r²SCAN+rVV10 predicts that interstitial Zn in Ge4Se3S in P-1 (an ordered alloy) has a zinc Bader net charge at a total defect charge of +2 of 0.69 e and a zinc Bader net charge at a total defect charge of 0 of 0.71 e.
r²SCAN+rVV10 gives substitutional Zn on the Al site in Al₂SbAs in P4̄m2, #115 (alloy with ordered site occupancies) a zinc Bader net charge at a total defect charge of 0 of 0.47 e and a zinc Bader net charge at a total defect charge of -1 of 0.47 e.